Compound	Symmetry	System	Theory	Remark	Result
LaYMn2Ru2P4	C222	-	r²SCAN	-	density 6.961 g/cm³; mean distance to the nearest neighbour 2.450 Å; lattice constant a 5.664 Å; lattice constant b 9.861 Å; lattice constant c 5.670 Å; mean distance from La to its 22 nearest neighbours 3.354 Å
Hf3BN2	Immm	-0.75% biaxial strain in the (001) plane	CHGNet 0.3.0 (machine-learned potential)	-	energy relative to the unstrained cell 1.247 meV/atom; mean in-plane stress, positive in tension -2.255 GPa
tetragonal AcSBr	P4/nmm	+1.2% uniaxial strain along [001]	r2SCAN+SOC	-	energy relative to the unstrained cell 1.095 meV/atom; uniaxial stress, positive in tension 0.907 GPa
rhombohedral ordered Mg<sub>0.6</sub>Hg<sub>0.4</sub>Se	R3m	on the lattice of Cd3Hg2Se5	PET-OMAD-S (machine-learned potential)	without LO-TO splitting	top optical phonon 282 cm⁻¹